{"formula": "Mo7Ni", "sg": "Im-3m", "case": "neutral Ni vacancy, 32-atom cell, Mo-rich", "xc": "HSE", "remark": "doubtful: it includes the strain energy of another functional's geometry", "defect formation energy [eV]": 3.68}
{"formula": "Ti3MoCo2SiGe2", "sg": "Pm", "xc": "HSE", "density of states within about 0.4 eV of the Fermi level [states/eV per atom]": 0.370}
{"formula": "PbSn2S2Se", "sg": "P21", "case": "neutral Se(S), 24-atom supercell, elemental reference states", "xc": "HSE", "remark": "doubtful: it includes the strain energy of another functional's geometry", "defect formation energy [eV]": 0.00}
{"formula": "ScPt2In (110)", "sg": "P4/mmm", "case": "film thickness 21.9 Å", "xc": "GGA-PBEsol", "density of states within about 0.2 eV of the Fermi level [states/eV per atom]": 0.405}
{"formula": "RhSe2O8", "sg": "C2/m", "xc": "rev-vdW-DF2", "volume [Å³/atom]": 14.2}
{"formula": "UPTe (100)", "sg": "I4/mmm", "case": "film thickness 4.0 Å", "xc": "HISS", "net moment [μB/atom]": 0.87}
{"formula": "IrRh2Co4", "sg": "C2/m", "case": "(100) surface, 4.2 Å film", "xc": "HSE12s", "theoretical band gap [eV]": 0.00}
{"formula": "TiMo2GaC2", "sg": "P63/mmc", "case": "neutral Ga(C), 48-atom supercell, elemental reference states", "xc": "r²SCAN+SOC", "defect formation energy [eV]": 4.43}